Computed values

According to transition-state theory on rev-vdW-DF2//r2SCAN+rVV10, the reaction N-AlCl2* + NH3 → N-AlCl(NH2)* + HCl (co-reactant's ligand exchange; following N-H* + AlCl3 → N-AlCl2* + HCl; the grafted Al is bonded to one N and two NH2 of the surface) on β-Si₃N₄(0001) terminated with 6.0 NH₂ and 6.0 NH groups per nm² (1.50 nm² surface cell) (remark: r2SCAN+rVV10 missed its lab check on barriers; the products lie above the transition state) has a log10 of the rate constant in s⁻¹ from an intermediate at 300 °C of 5.7 and a log10 of the rate constant in s⁻¹ from an intermediate at 400 °C of 6.8.

According to transition-state theory on ωB97M-V//r2SCAN+rVV10 with a CCSD(T) cluster correction, the reaction O-InMe2* + H2O → O-InMe(OH)* + CH4 (co-reactant's ligand exchange; following O-H* + InMe3 → O-InMe2* + CH4; the grafted In is bonded to one O and one OH of the surface) on α-cristobalite SiO₂(101) with 4.9 Q3 silanols (single Si-OH) per nm² (1.63 nm² surface cell) (remark: r2SCAN+rVV10 missed its lab check on barriers) has a log10 k_ads→TS (k in s⁻¹) at 300 °C of 2.4 and a log10 k_ads→TS (k in s⁻¹) at 400 °C of 4.1.

At the transition-state theory on ωB97M-V//r2SCAN+rVV10 with a CCSD(T) cluster correction level, the reaction SiH2Cl* + H* → SiH2* + HCl(g) (elimination from an adsorbed fragment; the group's Cl leaves with the other site's H, and its Si atom bonds to that site) at two bonded surface atoms (Si-SiH2Cl and Si-H) on otherwise H-saturated Si(110) (1.25 nm² surface cell) (remark: not checked against measurements; a lower path may exist) shows a log k (base 10, s⁻¹), 400 °C of -10.3, a log k (base 10, s⁻¹), 600 °C of -4.9, a log k (base 10, s⁻¹), 800 °C of -1.5 and a log k (base 10, s⁻¹), 1000 °C of 0.9.

At the transition-state theory on HSE06-D3(BJ)//r2SCAN+rVV10 level, the reaction NH3(g) → NH2* + H* (dissociative adsorption) at neighbouring atoms of two dimers in one row (bare Ge and bare Ge) on clean silicon (001) surface with a 2×1 reconstruction (2.36 nm² surface cell) (remark: r2SCAN+rVV10 missed its lab check on barriers; a state with two lone dangling bonds may have a lower, spin-polarized form; the adsorbed state is at another site) shows a log10 k_ads→TS (k in s⁻¹) at 400 °C of 0.4, a log10 k_ads→TS (k in s⁻¹) at 600 °C of 3.2, a log10 k_ads→TS (k in s⁻¹) at 800 °C of 5.0 and a log10 k_ads→TS (k in s⁻¹) at 1000 °C of 6.2.

According to transition-state theory on r2SCAN+rVV10, the reaction C (second layer) + Ge (top layer) → C (top layer) + Ge (second layer) (direct exchange between the top two layers; the two bonded atoms swap places directly, with no adatom or vacancy to help) on clean germanium (001) surface with a 2×1 reconstruction (2.56 nm² surface cell) (remark: not checked against measurements) has a log k (base 10, s⁻¹), 300 °C of -3.4, a log k (base 10, s⁻¹), 400 °C of -0.9 and a log k (base 10, s⁻¹), 500 °C of 0.9.

At the transition-state theory on HSE06-D3(BJ)//r2SCAN+rVV10 level, the ligand transfer F* + Si(CH3)4 → CH3* + SiF(CH3)3, which hands CH3 to a top Al atom (originally bonded to 3 O and 3 F) on α-Al₂O₃(0001) slab with a fluorinated surface holding 15.3 F per nm² (1.37 nm² surface cell) (remark: r2SCAN+rVV10 missed its lab check on barriers; a surface atom is also pulled from its site) shows a log10 k_ads→TS (s⁻¹) at 150 °C, adsorbed state as reactant of -27.9, a log10 k_ads→TS (s⁻¹) at 250 °C, adsorbed state as reactant of -20.0 and a log10 k_ads→TS (s⁻¹) at 350 °C, adsorbed state as reactant of -14.6.

According to transition-state theory on r2SCAN+rVV10, the reaction Ru(chd)(CO)3 → Ru(chd)(CO)2* + CO (neutral ligand's displacement; chd = 1,3-cyclohexadiene) on hydroxylated m-HfO₂(-111) (2.3 terminal OH nm⁻², 2.3 bridging OH nm⁻²) (1.31 nm² surface cell) (remark: not checked against measurements) has a log10 k_ads→TS (k in s⁻¹) at 100 °C of -3.3, a log10 k_ads→TS (k in s⁻¹) at 200 °C of 0.3, a log10 k_ads→TS (k in s⁻¹) at 300 °C of 2.7 and a log10 k_ads→TS (k in s⁻¹) at 400 °C of 4.3.

At the transition-state theory on RPBE//r2SCAN+rVV10 level, the reaction Cl* + H* → HCl(g) (recombinative desorption) at an atom of a step's edge and a top atom bonded to it (Si-Cl and C-H) on 4H-SiC(000-1) with bilayer-height steps and H termination away from the reaction site (2.62 nm² surface cell) (remark: r2SCAN+rVV10 missed its lab check on barriers; the products lie above the transition state; the saddle may be that of another motion) shows a log k (base 10, s⁻¹), 1100 °C of 3.3, a log k (base 10, s⁻¹), 1350 °C of 5.2 and a log k (base 10, s⁻¹), 1600 °C of 6.5.

At the transition-state theory on HSE06-D3(BJ)//r2SCAN+rVV10 level, the etch step (*Ge)2GeF2 + HF(g) + H2O(g) → (*Ge)GeF3 + *GeH + H2O(g) (HF breaking the Ge-Ge back bond, with H2O as the proton's relay; once the site has reacted with 1 HF) on hydrogen-passivated Ge(100)-2×1 surface with one hydrogen atom on each dimer atom (1.28 nm² surface cell) (remark: r2SCAN+rVV10 missed its lab check on barriers; a lower path may exist) shows a log10 of the elementary-step rate constant in s⁻¹ from the adsorbed state at T = 25 °C of -17.0, a log10 of the elementary-step rate constant in s⁻¹ from the adsorbed state at T = 250 °C of -4.8 and a log10 of the elementary-step rate constant in s⁻¹ from the adsorbed state at T = 600 °C of 1.6.

According to transition-state theory on rev-vdW-DF2//r2SCAN+rVV10, the reaction Al (second layer) + Si (top layer) → Al (top layer) + Si (second layer) (direct exchange between the top two layers; the two bonded atoms swap places directly, with no adatom or vacancy to help) on clean Si(001)-2×1 (2.36 nm² cell) (remark: not checked against measurements) has a log k (base 10, s⁻¹), 400 °C of 4.3, a log k (base 10, s⁻¹), 600 °C of 6.5, a log k (base 10, s⁻¹), 800 °C of 7.8 and a log k (base 10, s⁻¹), 1000 °C of 8.8.

According to transition-state theory on RPBE//r2SCAN+rVV10, the reaction Cl* + H* → HCl(g) (recombinative desorption) at neighbouring atoms of two dimers in one row (Si-Cl and Si-H) on Si₀.₇₅Ge₀.₂₅(001)-(2×1) with H background coverage around the reaction site (2.41 nm² surface cell) (remark: r2SCAN+rVV10 missed its lab check on barriers; a lower path may exist; one random arrangement of the alloy; the saddle may be that of another motion) has a log k (base 10, s⁻¹), 400 °C of -7.0, a log k (base 10, s⁻¹), 600 °C of -2.0, a log k (base 10, s⁻¹), 800 °C of 1.1 and a log k (base 10, s⁻¹), 1000 °C of 3.3.

According to transition-state theory on rev-vdW-DF2//r2SCAN+rVV10, the reaction NMe2* + H* → HNMe2 (ligand's removal by adsorbed hydrogen; following HNMe2 → NMe2* + H*) on clean Ru(0001) (1.01 nm² surface cell) (remark: not checked against measurements; the products lie above the transition state) has a log k (base 10, s⁻¹), 100 °C of -3.6, a log k (base 10, s⁻¹), 200 °C of 0.2, a log k (base 10, s⁻¹), 300 °C of 2.6 and a log k (base 10, s⁻¹), 400 °C of 4.3.

At the transition-state theory on rev-vdW-DF2//r2SCAN+rVV10 level, the reaction Ga(C2H5)3(g) + H* → Ga(C2H5)2* + C2H6(g) (exchange with a surface group; the molecule's C atom bonds to the surface group's H atom, and the rest of the molecule stays on the surface) at a surface N atom on hydrogen-covered AlN(000-1) (fractional H surface coverage 0.75, slab supercell with 1.00 nm² surface area per side) (remark: not checked against measurements) shows a log10 k_ads→TS (k in s⁻¹) at 1100 °C of 9.4, a log10 k_ads→TS (k in s⁻¹) at 1350 °C of 10.0 and a log10 k_ads→TS (k in s⁻¹) at 1600 °C of 10.4.